BaHAt (Pnma) by r2SCAN+rVV10 → magnetic moment per atom 0.00 μ_B/atom
KAuCO3 (Pmma) by HSE06+D3 → magnetic moment per atom 0.00 μ_B/atom
Cs-Pb compound CsPb6 (Fm-3) by r²SCAN → magnetic moment per atom 0.00 μ_B/atom
Th2AsI2 (R-3m) by r2SCAN+rVV10 → magnetic moment per atom 0.00 μ_B/atom